r²SCAN with HSE06 band edges run on PZT 50/50 (Pb2ZrTiO6) [R3m], Bi(Ti) center, under the most favourable growth conditions for the dopant, Δμ_Bi = -1.58 eV and Δμ_Ti = -8.05 eV relative to the elemental phases (remark: not checked against measurements) finished: formation energy with Fermi level at valence band top (charge -1) = 3.14 eV, formation energy with Fermi level in mid gap = 1.20 eV
r²SCAN with HSE06 band edges run on hafnium silicate (HfSiO4) [I41/amd], Pd(i) center, best-case growth conditions for incorporation, μ_Pd = 0 eV with the elemental standard state as zero (remark: a lower state may be missing; not checked against measurements) finished: formation energy with Fermi level at valence band top (charge -4) = 30.14 eV, formation energy with Fermi level in mid gap = 5.58 eV